Relaxed structures from a DFT study of interstitial N at the coincidence interface of NiAl(110) with N-terminated wurtzite AlN(000-1)

They can include metastable forms and reference structures, such as a clean host or a free molecule. Learned potentials proposed many of the starting structures, and made any amorphous part.

A slab (Al98N45Ni54, net moment 6.8 μB), relaxed in r2SCAN with the first 38 atoms held:
197
Lattice="0 8.0993 0 -11.4542 0 0 0 0 35.66" pbc="T T F"
N -9.78 0.406 13.835
N -4.585 1.871 13.835
N -7.696 2.583 13.781
N -10.831 3.317 13.76
N -2.509 4.079 13.802
N -5.62 4.825 13.829
N -8.712 5.543 13.826
N -0.382 6.274 13.809
N -3.549 7.023 13.772
N -6.683 7.758 13.758
N -1.451 1.138 13.863
Al -2.155 5.847 14.304
Al -3.206 0.655 14.429
Al -6.334 1.389 14.372
Al -9.443 2.183 14.405
Al -10.458 5.036 14.375
Al -5.301 6.611 14.374
Al -1.115 2.923 14.454
Al -4.247 3.633 14.496
Al -7.349 4.309 14.469
Al -8.4 7.311 14.474
Al -0.059 8.02 14.504
Ni -9.267 3.592 16.743
Ni -6.362 7.704 16.664
Ni -3.523 7.71 16.779
Al -7.821 1.606 16.923
Al -4.938 1.633 16.898
Al -2.098 1.623 16.938
Ni -6.432 3.643 16.889
Ni -0.684 3.629 16.87
Ni -3.584 3.658 16.941
Ni -9.199 7.661 16.92
Al -10.706 1.596 16.952
Al -10.674 5.668 17.004
Al -7.819 5.661 16.959
Al -4.978 5.652 16.973
Al -2.094 5.662 17.019
Ni -0.631 7.693 16.954
N -6.326 1.444 6.546
N -4.243 3.665 6.54
N -10.491 5.133 6.516
N -0.078 8.073 6.5
N -3.202 0.723 6.624
N -9.449 2.194 6.629
N -1.124 2.918 6.631
N -7.366 4.394 6.619
N -2.156 5.873 6.639
N -5.283 6.605 6.552
N -8.406 7.347 6.626
Al -9.85 0.407 6.948
Al -1.402 1.105 6.947
Al -4.621 1.936 6.921
Al -5.57 4.859 6.919
Al -0.35 6.331 6.904
Al -6.606 7.797 6.928
Al -7.655 2.588 6.962
Al -10.818 3.434 6.965
Al -2.547 4.087 6.973
Al -8.801 5.559 6.953
Al -3.589 7.039 6.977
N -9.772 0.4 8.892
N -1.465 1.147 8.892
N -4.56 1.859 8.895
N -7.714 2.622 8.901
N -10.828 3.327 8.91
N -2.481 4.087 8.911
N -5.63 4.804 8.892
N -8.729 5.556 8.896
N -0.418 6.29 8.902
N -3.518 7.028 8.92
N -6.676 7.759 8.903
Al -3.197 0.696 9.441
Al -6.317 1.422 9.38
Al -9.447 2.153 9.433
Al -1.122 2.892 9.439
Al -4.247 3.627 9.395
Al -7.361 4.376 9.434
Al -10.489 5.109 9.389
Al -2.142 5.844 9.442
Al -5.292 6.57 9.38
Al -8.406 7.314 9.431
Al -0.08 8.052 9.394
N -6.322 1.446 11.326
N -9.449 2.172 11.346
N -4.25 3.654 11.337
N -10.48 5.123 11.338
N -5.29 6.594 11.326
N -8.425 7.332 11.349
N -0.082 8.081 11.344
N -3.198 0.718 11.366
N -1.13 2.911 11.353
N -7.366 4.388 11.355
N -2.156 5.861 11.37
Al -6.671 7.782 11.837
Al -9.792 0.419 11.903
Al -1.453 1.159 11.92
Al -4.584 1.901 11.886
Al -7.701 2.623 11.862
Al -10.831 3.359 11.855
Al -2.51 4.093 11.882
Al -5.62 4.838 11.889
Al -8.735 5.574 11.894
Al -0.396 6.315 11.871
Al -3.549 7.051 11.851
Al -10.671 3.626 18.893
Al -7.842 3.626 18.889
Al -4.98 3.639 18.931
Al -2.097 3.639 18.928
Al -10.667 7.684 18.94
Al -7.789 7.687 18.891
Al -4.978 7.699 18.854
Al -2.122 7.696 18.913
Ni -9.239 1.585 18.955
Ni -6.39 1.629 18.956
Ni -3.55 1.632 18.98
Ni -0.671 1.607 18.979
Ni -6.403 5.648 18.998
Ni -9.223 5.659 18.99
Ni -3.559 5.671 18.971
Ni -0.652 5.666 18.976
Ni -9.246 3.633 20.928
Ni -0.655 3.634 20.943
Ni -6.394 7.687 20.934
Ni -3.554 7.692 20.93
Al -10.673 1.612 20.969
Al -7.823 1.61 20.973
Al -4.974 1.613 20.97
Al -2.105 1.614 20.975
Ni -6.407 3.639 20.965
Ni -3.539 3.641 20.969
Al -10.68 5.66 20.978
Al -7.825 5.662 20.989
Al -4.967 5.666 20.978
Al -2.096 5.665 20.975
Ni -9.233 7.685 20.97
Ni -0.662 7.69 20.956
Ni -9.242 1.609 23.003
Ni -6.398 1.625 22.986
Ni -3.56 1.614 22.983
Ni -0.649 1.598 22.971
Al -10.673 3.641 22.989
Al -7.841 3.636 22.998
Al -4.976 3.635 22.995
Al -2.072 3.639 22.985
Ni -6.4 5.647 22.983
Ni -9.255 5.671 22.997
Ni -3.54 5.652 22.977
Ni -0.643 5.678 23.001
Al -10.659 7.687 22.996
Al -7.809 7.69 23.017
Al -4.993 7.686 22.999
Al -2.121 7.684 22.972
Al -2.116 1.609 24.939
Al -10.682 1.645 24.995
Al -7.808 1.61 25.016
Al -5 1.605 25.035
Ni -3.524 3.627 24.984
Ni -0.621 3.642 25.047
Al -10.676 5.641 25.045
Al -7.808 5.667 24.99
Al -4.961 5.665 24.988
Al -2.103 5.668 24.975
Ni -3.595 7.69 25.021
Ni -0.649 7.687 24.967
Ni -9.229 3.645 25.069
Ni -6.426 3.64 25.051
Ni -9.219 7.693 25.096
Ni -6.433 7.685 25.14
Ni -9.291 1.585 26.927
Ni -0.729 1.619 26.898
Ni -9.165 5.59 26.917
Al -2.116 7.7 26.934
Ni -3.497 1.604 26.979
Al -4.912 3.626 26.962
Al -2.074 3.66 26.977
Ni -6.365 5.633 26.969
Ni -3.524 5.698 26.997
Ni -0.703 5.707 27.007
Al -10.707 7.724 27.017
Ni -6.45 1.612 27.083
Ni -10.621 3.654 27.142
Al -7.908 3.523 27.209
Al -5.055 7.691 27.17
Al -7.955 7.69 27.398
N -8.966 6.532 28.745
Al -10.79 1.835 28.81
Ni -0.783 7.781 28.838
Ni -6.11 3.687 28.906
Ni -3.467 3.683 28.914
Ni -0.784 3.772 28.906
Al -10.683 5.746 28.9
Ni -3.433 7.752 28.909
Al -4.884 1.634 29.045
Al -7.55 5.45 29.085
Al -4.826 5.712 29.12
Al -2.088 1.696 29.159
Al -2.093 5.747 29.182

A slab (Al98N45Ni54, net moment 6.8 μB), relaxed in r2SCAN with the first 38 atoms held:
197
Lattice="0 8.0993 0 -11.4542 0 0 0 0 35.66" pbc="T T F"
N -9.78 0.406 13.835
N -4.585 1.871 13.835
N -7.696 2.583 13.781
N -10.831 3.317 13.76
N -2.509 4.079 13.802
N -5.62 4.825 13.829
N -8.712 5.543 13.826
N -0.382 6.274 13.809
N -3.549 7.023 13.772
N -6.683 7.758 13.758
N -1.451 1.138 13.863
Al -2.155 5.847 14.304
Al -3.206 0.655 14.429
Al -6.334 1.389 14.372
Al -9.443 2.183 14.405
Al -10.458 5.036 14.375
Al -5.301 6.611 14.374
Al -1.115 2.923 14.454
Al -4.247 3.633 14.496
Al -7.349 4.309 14.469
Al -8.4 7.311 14.474
Al -0.059 8.02 14.504
Ni -9.267 3.592 16.743
Ni -6.362 7.704 16.664
Ni -3.523 7.71 16.779
Al -7.821 1.606 16.923
Al -4.938 1.633 16.898
Al -2.098 1.623 16.938
Ni -6.432 3.643 16.889
Ni -0.684 3.629 16.87
Ni -3.584 3.658 16.941
Ni -9.199 7.661 16.92
Al -10.706 1.596 16.952
Al -10.674 5.668 17.004
Al -7.819 5.661 16.959
Al -4.978 5.652 16.973
Al -2.094 5.662 17.019
Ni -0.631 7.693 16.954
N -6.326 1.444 6.547
N -4.243 3.665 6.541
N -10.492 5.133 6.516
N -0.078 8.073 6.5
N -3.202 0.723 6.624
N -9.449 2.194 6.63
N -1.124 2.918 6.631
N -7.367 4.394 6.619
N -2.156 5.873 6.639
N -5.283 6.605 6.552
N -8.406 7.347 6.626
Al -9.85 0.406 6.948
Al -1.403 1.104 6.947
Al -4.621 1.936 6.921
Al -5.57 4.859 6.919
Al -0.35 6.331 6.904
Al -6.606 7.796 6.928
Al -7.655 2.588 6.962
Al -10.818 3.434 6.965
Al -2.547 4.087 6.974
Al -8.801 5.559 6.952
Al -3.589 7.039 6.976
N -9.772 0.4 8.892
N -1.465 1.147 8.892
N -4.561 1.859 8.895
N -7.714 2.622 8.901
N -10.828 3.327 8.91
N -2.482 4.087 8.911
N -5.63 4.804 8.892
N -8.729 5.556 8.896
N -0.418 6.29 8.902
N -3.518 7.028 8.92
N -6.675 7.759 8.903
Al -3.197 0.696 9.441
Al -6.317 1.422 9.38
Al -9.447 2.153 9.433
Al -1.122 2.892 9.439
Al -4.247 3.627 9.395
Al -7.361 4.376 9.434
Al -10.489 5.109 9.389
Al -2.142 5.844 9.442
Al -5.292 6.57 9.38
Al -8.406 7.314 9.431
Al -0.08 8.052 9.394
N -6.322 1.446 11.326
N -9.449 2.172 11.346
N -4.25 3.654 11.337
N -10.48 5.123 11.338
N -5.29 6.594 11.326
N -8.425 7.332 11.349
N -0.082 8.081 11.344
N -3.198 0.718 11.366
N -1.13 2.911 11.353
N -7.366 4.388 11.355
N -2.156 5.861 11.37
Al -6.671 7.782 11.837
Al -9.792 0.419 11.903
Al -1.453 1.158 11.92
Al -4.584 1.901 11.886
Al -7.701 2.623 11.862
Al -10.831 3.36 11.855
Al -2.51 4.093 11.883
Al -5.62 4.838 11.889
Al -8.735 5.574 11.894
Al -0.396 6.315 11.871
Al -3.549 7.051 11.851
Ni -9.239 1.584 18.946
Ni -6.388 1.629 18.949
Al -10.67 3.628 18.891
Al -7.84 3.628 18.892
Al -4.98 3.64 18.935
Al -2.098 3.641 18.924
Al -10.669 7.684 18.94
Al -7.79 7.687 18.893
Al -4.977 7.698 18.854
Al -2.12 7.695 18.911
Ni -3.549 1.633 18.979
Ni -0.671 1.607 18.973
Ni -6.403 5.65 19.005
Ni -9.223 5.661 18.994
Ni -3.559 5.671 18.973
Ni -0.651 5.667 18.976
Ni -9.251 3.634 20.927
Ni -0.657 3.636 20.928
Ni -6.388 7.689 20.928
Ni -3.545 7.691 20.928
Al -10.68 1.614 20.961
Al -7.825 1.61 20.964
Al -4.967 1.615 20.968
Al -2.1 1.614 20.971
Ni -6.406 3.639 20.977
Ni -3.53 3.643 20.972
Al -10.681 5.659 20.985
Al -7.83 5.663 21
Al -4.963 5.666 20.987
Al -2.093 5.666 20.979
Ni -9.242 7.687 20.974
Ni -0.666 7.689 20.964
Ni -9.267 1.599 22.984
Ni -6.393 1.623 22.971
Ni -3.53 1.618 22.983
Ni -0.654 1.602 22.978
Al -10.682 3.64 22.98
Al -7.855 3.635 22.99
Al -4.966 3.638 22.992
Al -2.066 3.642 22.984
Ni -6.398 5.645 23.001
Ni -9.275 5.68 23.032
Ni -3.521 5.654 22.993
Ni -0.648 5.677 23.018
Al -10.684 7.688 22.996
Al -7.815 7.69 22.994
Al -4.967 7.687 22.98
Al -2.104 7.686 22.987
Al -10.69 1.645 25.026
Al -7.819 1.61 24.982
Al -4.982 1.625 25.003
Al -2.09 1.611 24.973
Ni -9.261 3.632 25.037
Ni -3.508 3.645 24.986
Ni -0.627 3.638 25.027
Ni -6.445 3.651 25.019
Al -7.831 5.671 25.007
Al -4.966 5.672 24.999
Al -2.079 5.677 25.017
Ni -9.267 7.681 25.034
Ni -6.392 7.696 25.032
Ni -3.554 7.695 25.016
Ni -0.627 7.687 25.022
Al -10.683 5.622 25.098
Ni -9.252 1.559 26.919
Al -4.937 3.663 26.946
Ni -3.517 1.61 26.963
Ni -0.692 1.6 26.971
Ni -6.431 1.675 27.018
Al -2.08 3.664 26.965
Ni -9.167 5.747 27.028
Ni -6.433 5.669 26.993
Ni -3.548 5.716 26.994
Al -2.094 7.703 26.991
Al -7.94 3.575 27.129
Ni -0.653 5.726 27.092
Al -10.632 7.702 27.115
Al -5.036 7.717 27.096
Al -7.806 7.75 27.096
Ni -10.623 3.66 27.174
Al -10.718 1.782 28.921
Ni -6.192 3.721 28.861
Ni -3.527 3.68 28.896
Ni -3.51 7.733 28.899
Ni -0.713 7.738 28.923
Al -4.943 1.648 29.017
Ni -1.032 3.691 28.995
Al -10.572 5.467 29.028
Al -7.803 5.484 29.022
Al -2.164 1.601 29.146
Al -4.935 5.724 29.092
N -10.638 3.608 29.176
Al -2.163 5.768 29.167

A slab (Al98N45Ni54, net moment 6.8 μB), relaxed in r2SCAN with the first 38 atoms held:
197
Lattice="0 8.0993 0 -11.4542 0 0 0 0 35.66" pbc="T T F"
N -9.78 0.406 13.835
N -4.585 1.871 13.835
N -7.696 2.583 13.781
N -10.831 3.317 13.76
N -2.509 4.079 13.802
N -5.62 4.825 13.829
N -8.712 5.543 13.826
N -0.382 6.274 13.809
N -3.549 7.023 13.772
N -6.683 7.758 13.758
N -1.451 1.138 13.863
Al -2.155 5.847 14.304
Al -3.206 0.655 14.429
Al -6.334 1.389 14.372
Al -9.443 2.183 14.405
Al -10.458 5.036 14.375
Al -5.301 6.611 14.374
Al -1.115 2.923 14.454
Al -4.247 3.633 14.496
Al -7.349 4.309 14.469
Al -8.4 7.311 14.474
Al -0.059 8.02 14.504
Ni -9.267 3.592 16.743
Ni -6.362 7.704 16.664
Ni -3.523 7.71 16.779
Al -7.821 1.606 16.923
Al -4.938 1.633 16.898
Al -2.098 1.623 16.938
Ni -6.432 3.643 16.889
Ni -0.684 3.629 16.87
Ni -3.584 3.658 16.941
Ni -9.199 7.661 16.92
Al -10.706 1.596 16.952
Al -10.674 5.668 17.004
Al -7.819 5.661 16.959
Al -4.978 5.652 16.973
Al -2.094 5.662 17.019
Ni -0.631 7.693 16.954
N -6.326 1.444 6.547
N -4.243 3.665 6.54
N -10.491 5.133 6.516
N -0.078 8.073 6.501
N -3.202 0.723 6.625
N -9.449 2.194 6.63
N -1.124 2.918 6.631
N -7.367 4.394 6.619
N -2.156 5.873 6.639
N -5.283 6.605 6.553
N -8.406 7.347 6.626
Al -9.85 0.407 6.949
Al -1.402 1.105 6.947
Al -4.621 1.937 6.921
Al -5.57 4.858 6.919
Al -0.35 6.331 6.904
Al -6.606 7.796 6.929
Al -7.655 2.588 6.962
Al -10.818 3.434 6.965
Al -2.547 4.088 6.973
Al -8.801 5.559 6.953
Al -3.588 7.039 6.977
N -9.772 0.4 8.893
N -1.465 1.147 8.892
N -4.56 1.859 8.895
N -7.714 2.622 8.902
N -10.828 3.327 8.91
N -2.481 4.087 8.911
N -5.63 4.804 8.892
N -8.729 5.556 8.896
N -0.418 6.29 8.902
N -3.518 7.028 8.921
N -6.676 7.759 8.904
Al -3.197 0.696 9.441
Al -6.317 1.422 9.38
Al -9.447 2.153 9.433
Al -1.122 2.893 9.439
Al -4.247 3.627 9.395
Al -7.361 4.376 9.434
Al -10.489 5.109 9.389
Al -2.142 5.844 9.442
Al -5.292 6.57 9.381
Al -8.407 7.314 9.431
Al -0.08 8.052 9.394
N -6.322 1.446 11.326
N -9.449 2.172 11.346
N -4.25 3.654 11.337
N -10.48 5.123 11.338
N -5.29 6.594 11.326
N -8.425 7.333 11.349
N -0.082 8.081 11.344
N -3.198 0.718 11.366
N -1.13 2.911 11.353
N -7.366 4.388 11.355
N -2.156 5.861 11.37
Al -6.671 7.782 11.837
Al -9.792 0.419 11.903
Al -1.453 1.159 11.92
Al -4.584 1.901 11.886
Al -7.701 2.623 11.862
Al -10.831 3.36 11.855
Al -2.51 4.093 11.882
Al -5.62 4.838 11.889
Al -8.735 5.573 11.894
Al -0.396 6.315 11.872
Al -3.549 7.052 11.851
Al -10.667 3.626 18.891
Al -7.842 3.626 18.889
Al -4.983 3.639 18.931
Al -2.096 3.64 18.926
Al -10.669 7.685 18.94
Al -7.791 7.687 18.891
Al -4.978 7.699 18.853
Al -2.119 7.696 18.913
Ni -9.239 1.585 18.955
Ni -6.392 1.63 18.954
Ni -3.548 1.632 18.98
Ni -0.669 1.608 18.98
Ni -6.406 5.647 18.999
Ni -9.224 5.659 18.992
Ni -3.56 5.671 18.972
Ni -0.649 5.664 18.976
Ni -9.245 3.638 20.93
Ni -0.645 3.636 20.933
Ni -6.396 7.687 20.924
Ni -3.548 7.692 20.928
Al -10.672 1.614 20.972
Al -7.826 1.61 20.973
Al -4.976 1.613 20.965
Al -2.1 1.614 20.976
Ni -6.415 3.64 20.975
Ni -3.54 3.641 20.964
Al -10.676 5.662 20.983
Al -7.829 5.665 20.994
Al -4.971 5.666 20.977
Al -2.091 5.666 20.973
Ni -9.238 7.69 20.971
Ni -0.659 7.69 20.968
Ni -9.249 1.596 23.006
Ni -6.402 1.622 22.981
Ni -3.559 1.616 22.974
Ni -0.635 1.609 22.985
Al -10.653 3.638 23.001
Al -7.85 3.634 23.009
Al -4.985 3.637 22.988
Al -2.079 3.639 22.961
Ni -6.409 5.644 22.992
Ni -9.259 5.676 23.012
Ni -3.535 5.656 22.965
Ni -0.633 5.672 23.006
Al -10.671 7.685 23.007
Al -7.813 7.685 23.009
Al -4.979 7.686 22.978
Al -2.107 7.686 22.979
Al -2.121 1.598 24.933
Al -7.801 1.605 25.011
Al -5.003 1.621 25.032
Al -10.676 1.651 25.038
Ni -3.536 3.633 24.954
Ni -0.665 3.634 24.971
Ni -6.433 3.653 25.037
Al -7.821 5.664 25.018
Al -4.957 5.666 24.983
Al -2.108 5.677 24.968
Ni -3.582 7.701 25.014
Ni -0.634 7.683 25.01
Ni -9.173 3.616 25.125
Al -10.667 5.603 25.079
Ni -9.254 7.672 25.084
Ni -6.379 7.68 25.058
Ni -0.763 1.587 26.916
Al -2.103 3.65 26.915
Al -4.902 3.654 26.939
Ni -9.245 1.583 26.963
Ni -3.502 1.595 26.979
Ni -10.728 3.602 27.029
Ni -6.371 5.651 26.984
Ni -3.53 5.703 27
Ni -0.721 5.674 27.003
Ni -9.184 5.778 26.998
Al -2.1 7.683 26.96
Ni -6.482 1.748 27.098
Al -10.661 7.695 27.105
Al -5.029 7.717 27.127
Al -7.787 7.768 27.093
Al -8.185 3.605 27.631
Al -10.803 1.788 28.803
Ni -3.46 3.618 28.901
Ni -0.921 3.598 28.86
Ni -6.053 3.689 28.867
N -9.044 5.008 28.868
Ni -3.441 7.696 28.904
Ni -0.744 7.671 28.89
Al -4.899 1.597 29.035
Al -10.822 5.384 28.959
Al -7.399 5.669 29.12
Al -2.115 1.571 29.187
Al -4.783 5.687 29.155
Al -2.099 5.671 29.189

A slab (Al98N45Ni54, net moment 6.8 μB), relaxed in r2SCAN with the first 38 atoms held:
197
Lattice="0 8.0993 0 -11.4542 0 0 0 0 35.66" pbc="T T F"
N -9.78 0.406 13.835
N -4.585 1.871 13.835
N -7.696 2.583 13.781
N -10.831 3.317 13.76
N -2.509 4.079 13.802
N -5.62 4.825 13.829
N -8.712 5.543 13.826
N -0.382 6.274 13.809
N -3.549 7.023 13.772
N -6.683 7.758 13.758
N -1.451 1.138 13.863
Al -2.155 5.847 14.304
Al -3.206 0.655 14.429
Al -6.334 1.389 14.372
Al -9.443 2.183 14.405
Al -10.458 5.036 14.375
Al -5.301 6.611 14.374
Al -1.115 2.923 14.454
Al -4.247 3.633 14.496
Al -7.349 4.309 14.469
Al -8.4 7.311 14.474
Al -0.059 8.02 14.504
Ni -9.267 3.592 16.743
Ni -6.362 7.704 16.664
Ni -3.523 7.71 16.779
Al -7.821 1.606 16.923
Al -4.938 1.633 16.898
Al -2.098 1.623 16.938
Ni -6.432 3.643 16.889
Ni -0.684 3.629 16.87
Ni -3.584 3.658 16.941
Ni -9.199 7.661 16.92
Al -10.706 1.596 16.952
Al -10.674 5.668 17.004
Al -7.819 5.661 16.959
Al -4.978 5.652 16.973
Al -2.094 5.662 17.019
Ni -0.631 7.693 16.954
N -6.326 1.444 6.546
N -4.242 3.665 6.541
N -10.491 5.133 6.516
N -0.078 8.073 6.501
N -3.202 0.723 6.624
N -9.449 2.193 6.63
N -1.124 2.918 6.631
N -7.366 4.394 6.619
N -2.156 5.873 6.64
N -5.283 6.605 6.552
N -8.406 7.347 6.626
Al -9.85 0.406 6.948
Al -1.402 1.105 6.947
Al -4.621 1.936 6.921
Al -5.57 4.858 6.919
Al -0.35 6.331 6.905
Al -6.606 7.797 6.928
Al -7.655 2.588 6.962
Al -10.818 3.434 6.965
Al -2.547 4.087 6.974
Al -8.801 5.559 6.952
Al -3.588 7.039 6.977
N -9.772 0.399 8.892
N -1.465 1.147 8.892
N -4.56 1.859 8.895
N -7.714 2.622 8.901
N -10.828 3.327 8.91
N -2.482 4.087 8.912
N -5.63 4.804 8.892
N -8.729 5.556 8.896
N -0.418 6.289 8.902
N -3.518 7.028 8.92
N -6.675 7.758 8.903
Al -3.197 0.696 9.441
Al -6.317 1.422 9.38
Al -9.447 2.153 9.433
Al -1.122 2.892 9.439
Al -4.247 3.627 9.395
Al -7.361 4.376 9.434
Al -10.489 5.109 9.389
Al -2.142 5.844 9.442
Al -5.292 6.57 9.381
Al -8.406 7.314 9.431
Al -0.08 8.052 9.394
N -6.322 1.446 11.326
N -9.449 2.172 11.346
N -4.25 3.654 11.337
N -10.48 5.123 11.338
N -5.29 6.594 11.326
N -8.425 7.332 11.349
N -0.082 8.081 11.344
N -3.198 0.718 11.366
N -1.13 2.911 11.353
N -7.366 4.388 11.355
N -2.156 5.861 11.37
Al -6.671 7.782 11.837
Al -9.792 0.419 11.903
Al -1.453 1.158 11.92
Al -4.584 1.901 11.886
Al -7.701 2.623 11.862
Al -10.831 3.359 11.855
Al -2.51 4.093 11.882
Al -5.62 4.838 11.889
Al -8.735 5.573 11.894
Al -0.396 6.315 11.871
Al -3.549 7.051 11.851
Ni -9.243 1.59 18.942
Ni -6.389 1.629 18.946
Al -10.671 3.631 18.892
Al -7.842 3.63 18.888
Al -4.979 3.641 18.927
Al -2.097 3.642 18.923
Al -10.669 7.685 18.944
Al -7.791 7.687 18.897
Al -4.977 7.698 18.858
Al -2.121 7.694 18.914
Ni -3.546 1.631 18.975
Ni -0.671 1.609 18.97
Ni -9.225 5.665 18.997
Ni -6.403 5.651 19.007
Ni -3.558 5.672 18.976
Ni -0.652 5.668 18.979
Ni -9.252 3.639 20.924
Ni -0.662 3.638 20.928
Ni -6.392 7.688 20.944
Ni -3.544 7.688 20.942
Al -10.683 1.612 20.961
Al -7.827 1.609 20.955
Al -4.965 1.61 20.956
Al -2.1 1.612 20.97
Ni -6.401 3.636 20.953
Ni -3.533 3.642 20.96
Al -10.684 5.661 20.991
Al -7.826 5.663 21.001
Al -4.965 5.669 20.988
Al -2.096 5.667 20.987
Ni -9.242 7.686 20.983
Ni -0.667 7.688 20.968
Ni -6.387 1.618 22.943
Ni -9.26 1.594 22.97
Ni -3.541 1.61 22.974
Ni -0.661 1.6 22.977
Al -10.687 3.63 22.973
Al -7.836 3.63 22.97
Al -4.963 3.64 22.973
Al -2.083 3.644 22.979
Ni -9.264 5.648 23.037
Ni -6.393 5.645 23.008
Ni -3.538 5.669 23.006
Ni -0.651 5.674 23.028
Al -10.675 7.683 23.009
Al -7.813 7.681 23.013
Al -4.986 7.687 23.007
Al -2.101 7.685 23.004
Al -7.786 1.614 24.943
Al -10.707 1.645 25.013
Al -4.977 1.619 24.994
Al -2.113 1.613 24.962
Ni -9.229 3.623 25.003
Ni -0.661 3.646 25.009
Ni -6.395 3.657 24.988
Ni -3.54 3.665 24.979
Al -7.816 5.666 25.016
Al -4.992 5.694 25.036
Al -2.096 5.69 25.012
Ni -3.583 7.7 25.037
Al -10.677 5.622 25.075
Ni -9.243 7.67 25.068
Ni -6.453 7.7 25.145
Ni -0.593 7.699 25.052
Ni -9.185 1.744 26.8
Ni -3.521 1.615 26.973
Ni -0.768 1.634 26.976
Ni -6.377 1.673 26.985
Al -4.941 3.68 26.964
Al -2.099 3.683 26.959
Ni -9.191 5.663 26.981
Ni -3.548 5.712 27.014
Al -2.11 7.699 26.973
Ni -10.651 3.633 27.056
Al -7.841 3.617 27.075
Ni -6.488 5.731 27.086
Ni -0.654 5.707 27.055
Al -10.627 7.686 27.171
Al -5.047 7.719 27.159
Al -7.912 7.803 27.383
N -9.36 0.538 28.315
Al -10.669 1.75 28.819
Ni -3.492 3.631 28.903
Ni -0.827 3.56 28.884
Ni -6.191 3.691 28.884
Al -10.631 5.294 28.943
Ni -3.479 7.672 28.931
Ni -0.854 7.661 28.897
Al -4.933 1.624 29.026
Al -7.929 5.315 29.092
Al -4.915 5.675 29.104
Al -2.137 1.585 29.177
Al -2.093 5.624 29.174
